According to r²SCAN, Sr2GaRuO6 (space group Fm-3m) (remark: has imaginary modes; without LO-TO splitting) has a highest phonon wavenumber at q = 0 (without LO–TO splitting) of 819 cm-1. At the r²SCAN level, NiAs-type cobalt monoantimonide (remark: without LO-TO splitting) shows a highest phonon wavenumber at q = 0 (without LO–TO splitting) of 271 cm-1. At the r²SCAN+U level, ZnCoO3 (space group C2/c) (remark: without LO-TO splitting) shows a highest phonon wavenumber at q = 0 (without LO–TO splitting) of 723 cm-1. According to r²SCAN, tungsten hemiboride (space group I4/mcm) (remark: has imaginary modes; without LO-TO splitting) has a highest phonon wavenumber at q = 0 (without LO–TO splitting) of 589 cm-1. At the r²SCAN+rVV10 level, BaSrAg2P2 (space group P-3m1) (remark: without LO-TO splitting) shows a highest phonon wavenumber at q = 0 (without LO–TO splitting) of 237 cm-1. According to r²SCAN, Zn2InTaN4 (space group Pmn21) (remark: without LO-TO splitting) has a highest phonon wavenumber at q = 0 (without LO–TO splitting) of 815 cm-1. According to r²SCAN+U, Y2NiCoO6 (space group P21/c) (remark: without LO-TO splitting) has a highest phonon wavenumber at q = 0 (without LO–TO splitting) of 605 cm-1. According to r²SCAN, BaGe3 (space group P63/mmc) (remark: without LO-TO splitting) has a highest phonon wavenumber at q = 0 (without LO–TO splitting) of 244 cm-1. According to r²SCAN, La2MgPdO6 (space group P21/c) (remark: without LO-TO splitting) has a highest phonon wavenumber at q = 0 (without LO–TO splitting) of 654 cm-1. At the r²SCAN level, YBiRuO6 (space group P-31c) (remark: has imaginary modes; without LO-TO splitting) shows a highest phonon wavenumber at q = 0 (without LO–TO splitting) of 579 cm-1. According to r²SCAN, SrBiSbO6 (space group P-31c) (remark: without LO-TO splitting) has a highest phonon wavenumber at q = 0 (without LO–TO splitting) of 644 cm-1. According to r²SCAN, Ba3In2O6 (space group I4/mmm) (remark: without LO-TO splitting) has a highest phonon wavenumber at q = 0 (without LO–TO splitting) of 567 cm-1. According to r²SCAN+U, Fe3O2F2 (space group Pmma) (remark: has imaginary modes; without LO-TO splitting) has a highest phonon wavenumber at q = 0 (without LO–TO splitting) of 626 cm-1. At the r²SCAN level, Ca3SiO4Br2 (space group P-1) (remark: without LO-TO splitting) shows a highest phonon wavenumber at q = 0 (without LO–TO splitting) of 960 cm-1. According to r²SCAN+rVV10, tritin octafluoride (space group P21/c) (remark: without LO-TO splitting) has a highest phonon wavenumber at q = 0 (without LO–TO splitting) of 581 cm-1. According to r²SCAN, SrHo2CuO5 (space group Pnma) (remark: has imaginary modes; without LO-TO splitting) has a highest phonon wavenumber at q = 0 (without LO–TO splitting) of 646 cm-1.